Calculations on a surface Hf atom (bonded to 6 O, and to Cl of the adsorbate; 1.9 Å below the adsorbate-free surface's top heavy atom) beside intact adsorbed Cl2 on HfO2(-111) (monoclinic, hydroxylated, 2.3 terminal OH nm⁻² + 2.3 bridging OH nm⁻²) (surface coverage 0.76 nm⁻²) with r2SCAN ΔSCF on r2SCAN+rVV10 geometries (remark: its lab check passed, but had no case like this; less sure for a transition metal in a compound) yield an EB(Hf 4f7/2) − EB(substrate Hf 4f7/2) of 0.19 eV, an initial-state term of ΔEB(Hf 4f7/2) relative to the substrate line of 0.14 eV and a Hf 4f7/2 core-level shift from the substrate line (final-state part only) of 0.05 eV.